ZrTi2C3 (10-10) in P-3m1, 11.0 Å film
functional: PBE
DOS within ~0.2 eV of EF: 0.506 states/eV per atom